First-principles data

With SCAN0, we obtain for BaS (space group P63/mmc) (+2.25% shear strain between [0001] and [11-20]) a calculated Eg^dir of 4.024 eV. Measurements on unstrained BaS (NaCl type, Fm-3m) find a smallest direct gap of 3.94 eV (single crystal, 2 K, direct gap at X point).

With GW (G0W0@r2SCAN), we obtain for CdHg2ZnTe4 (space group R3m) (on the lattice of MgHg2ZnTe4) a calculated Eg^dir of 0.739 eV.